Crystal & Space group & Functional & Imaginary dielectric function ε$_2$ (interband only) at 0.5 eV & Imaginary dielectric function ε$_2$ (interband only) at 0.75 eV & Imaginary dielectric function ε$_2$ (interband only) at 1 eV & Imaginary dielectric function ε$_2$ (interband only) at 1.25 eV & Imaginary dielectric function ε$_2$ (interband only) at 1.5 eV & Imaginary dielectric function ε$_2$ (interband only) at 2 eV \\
\hline
MgPt$_2$In intermetallic & Pmm2, No. 25 & r2SCAN & 20 & 25 & 27 & 19 & 13 & 13 \\